First-principles data

## monoclinic HfSe4Sn2Te4Zr (No. 12)
optB86b-vdW results
remark: doubtful: it includes the strain energy of another functional's geometry
ΔE_mix vs. P-3m1 HfSnSe2Te2 and P-3m1 ZrSnSe2Te2: 0.265 meV per atom